Computed values

When L10 AuAg [P4/mmm] is calculated with SevenNet-l3i5 (machine-learned potential), the volume is 18 A^3/atom.